At the HSE06 level, Li on Mg's site in MgCdTe2 [Cm] (site 2a at 0.25 0 0.75) (remark: further charges may be stable) shows a (+/-) thermodynamic transition level above the valence band edge of 0.13 eV and a (+/-) thermodynamic transition level below the conduction band edge of 2.26 eV.
According to DD-RSH-CAM, molybdenum incorporated on the silicon sublattice (MoSi) in sinoite (Si2ON2) has a (-/2-) thermodynamic transition level above the valence band edge of 6.99 eV, a (-/2-) thermodynamic transition level below the conduction band edge of 1.14 eV, a (2-/3-) thermodynamic transition level above the valence band edge of 7.17 eV and a (2-/3-) thermodynamic transition level below the conduction band edge of 0.97 eV.
According to r2SCAN+rVV10 with HSE06 band edges, Mg vacancy in Mg2SnSiAs4 [I-4] (site 2c at 0 0.5 0.25) (remark: further charges may be stable) has a (2+/-) thermodynamic transition level above the valence band edge of 0.48 eV, a (2+/-) thermodynamic transition level below the conduction band edge of 1.41 eV, a (-/2-) thermodynamic transition level above the valence band edge of 0.62 eV and a (-/2-) thermodynamic transition level below the conduction band edge of 1.27 eV.
At the DD-RSH-CAM level, arsenic incorporated on the tellurium sublattice (AsTe) in CaTe2 [Pa-3, No. 205] shows a (3+/+) thermodynamic transition level above the valence band edge of 0.27 eV, a (3+/+) thermodynamic transition level below the conduction band edge of 2.70 eV, a (+/0) thermodynamic transition level above the valence band edge of 1.21 eV, a (+/0) thermodynamic transition level below the conduction band edge of 1.75 eV, a (0/-) thermodynamic transition level above the valence band edge of 1.33 eV and a (0/-) thermodynamic transition level below the conduction band edge of 1.64 eV.
According to r2SCAN+rVV10 with HSE06 band edges, magnesium incorporated on the antimony sublattice (MgSb) in stibnite Sb2S3 [Pnma, No. 62] (4c position, (x, y, z) = (0.03, 0.25, 0.17)) has a (+/-) thermodynamic transition level above the valence band edge of 0.49 eV and a (+/-) thermodynamic transition level below the conduction band edge of 1.34 eV.
At the r2SCAN with HSE06 band edges level, La on Ca's site in Ca2Ge [Pnma] (site 4c at 0.02 0.25 0.18) shows a (+/0) thermodynamic transition level above the valence band edge of 0.73 eV and a (+/0) thermodynamic transition level below the conduction band edge of 0.01 eV.
According to r²SCAN, magnesium incorporated on the zirconium sublattice (MgZr) in m-ZrO2 has a (0/2-) thermodynamic transition level above the valence band edge of 0.57 eV.
At the PBE0 level, a vacancy of F next to interstitial H in CaF2 [Fm-3m] (remark: the atom fills the vacancy; at or just beyond a band edge in HSE06) shows a (0/2-) thermodynamic transition level above the valence band edge of 9.86 eV and a (0/2-) thermodynamic transition level below the conduction band edge of 0.36 eV.
At the r2SCAN with HSE06 band edges level, Li on Be's site in Be2TeS [I-42d] (remark: further charges may be stable) shows a (0/-) thermodynamic transition level above the valence band edge of 0.74 eV and a (0/-) thermodynamic transition level below the conduction band edge of 2.25 eV.
At the r2SCAN with HSE06 band edges level, iron incorporated on the hafnium sublattice (FeHf) in Hf3SnO8 [P2, No. 3] (1c position, (x, y, z) = (0.5, 0.5, 0)) (remark: further charges may be stable) shows a (2+/+) thermodynamic transition level above the valence band edge of 0.52 eV, a (2+/+) thermodynamic transition level below the conduction band edge of 4.99 eV, a (+/0) thermodynamic transition level above the valence band edge of 1.58 eV, a (+/0) thermodynamic transition level below the conduction band edge of 3.92 eV, a (0/-) thermodynamic transition level above the valence band edge of 1.64 eV and a (0/-) thermodynamic transition level below the conduction band edge of 3.87 eV.
At the HSE06 level, potassium incorporated on the barium sublattice (KBa) in BaAlNbO5 [C2/c, No. 15] (remark: further charges may be stable) shows a (+/0) thermodynamic transition level above the valence band edge of 0.56 eV, a (+/0) thermodynamic transition level below the conduction band edge of 3.92 eV, a (0/-) thermodynamic transition level above the valence band edge of 0.79 eV and a (0/-) thermodynamic transition level below the conduction band edge of 3.69 eV.
According to r2SCAN with HSE06 band edges, silver on the zinc site (AgZn) in Ag2ZnIn2S5 [Cm, No. 8] has a (0/-) thermodynamic transition level above the valence band edge of 0.20 eV and a (0/-) thermodynamic transition level below the conduction band edge of 1.04 eV.
At the r2SCAN+rVV10 with HSE06 band edges level, fluorine incorporated on the selenium sublattice (FSe) in BiAl2Se4 [P4/nnc, No. 126] (remark: further charges may be stable) shows a (+/-) thermodynamic transition level above the valence band edge of 2.00 eV and a (+/-) thermodynamic transition level below the conduction band edge of 1.02 eV.
According to r2SCAN with HSE06 band edges, Cl on O's site in ZnO [P63mc] (site 2b at 1/3 2/3 0.29) has a (+/0) thermodynamic transition level above the valence band edge of 2.41 eV and a (+/0) thermodynamic transition level below the conduction band edge of 0.03 eV.
At the HSE06 level, Sn on In's site in CrVO4-type InPO4 [Cmcm] shows a (+/-) thermodynamic transition level above the valence band edge of 3.62 eV and a (+/-) thermodynamic transition level below the conduction band edge of 0.84 eV.
At the r2SCAN+rVV10 with HSE06 band edges level, C on Bi's site in LaPdBi [F-43m] shows a (0/-) thermodynamic transition level above the valence band edge of 0.01 eV and a (0/-) thermodynamic transition level below the conduction band edge of 0.47 eV.
According to r2SCAN with HSE06 band edges, carbon incorporated on the arsenic sublattice (CAs) in ZnSiAsP [I2_12_12_1, No. 24] has a (0/-) thermodynamic transition level above the valence band edge of 0.04 eV and a (0/-) thermodynamic transition level below the conduction band edge of 1.78 eV.
According to HSE06, a vacant silicon site paired with hydrogen in an interstitial position (Va_{Si}–H_{i}) in α-quartz SiO2 [P3_221, No. 154] (remark: v_Si–H_i(-1) may not be converged) has a (0/-) thermodynamic transition level above the valence band edge of 3.39 eV, a (0/-) thermodynamic transition level below the conduction band edge of 4.39 eV, a (-/2-) thermodynamic transition level above the valence band edge of 4.41 eV and a (-/2-) thermodynamic transition level below the conduction band edge of 3.37 eV.
At the HSE06 level, hydrogen in an interstitial position (H_{i}) in Cu2CdSiTe2Se2 [Fmm2, No. 42] shows a (+/-) thermodynamic transition level above the valence band edge of 0.56 eV and a (+/-) thermodynamic transition level below the conduction band edge of 0.62 eV.
At the DD-RSH-CAM level, lithium incorporated on the zinc sublattice (LiZn) in Zn2SnO4 [Cmmm, No. 65] (remark: further charges may be stable) shows a (0/-) thermodynamic transition level above the valence band edge of 2.00 eV and a (0/-) thermodynamic transition level below the conduction band edge of 1.71 eV.
At the HSE06 level, a vacant fluorine site (VF) in Sn5(BF4)F9 [P2_1/c, No. 14] (Wyckoff 4e, x = 0.12, y = 0.02, z = 0.5) (remark: further charges may be stable) shows a (+/0) thermodynamic transition level above the valence band edge of 3.11 eV, a (+/0) thermodynamic transition level below the conduction band edge of 1.81 eV, a (0/-) thermodynamic transition level above the valence band edge of 3.21 eV and a (0/-) thermodynamic transition level below the conduction band edge of 1.71 eV.
According to DD-RSH-CAM, silicon incorporated on the aluminum sublattice (SiAl) in InAlN2 [Pna2_1, No. 33] has a (+/0) thermodynamic transition level above the valence band edge of 3.15 eV and a (+/0) thermodynamic transition level below the conduction band edge of 0.03 eV.
According to HSE06, a vacant oxygen site (VO) in SrBi6O4(PO4)4 [P-1, No. 2] (Wyckoff site 2i, x = 0.32, y = 0.91, z = 0.9) has a (2+/0) thermodynamic transition level above the valence band edge of 2.63 eV and a (2+/0) thermodynamic transition level below the conduction band edge of 2.30 eV.
According to r2SCAN+rVV10 with HSE06 band edges, aluminum incorporated on the magnesium sublattice (AlMg) in MgHgSn2P4 [I-4, No. 82] has a (+/0) thermodynamic transition level above the valence band edge of 1.34 eV and a (+/0) thermodynamic transition level below the conduction band edge of 0.01 eV.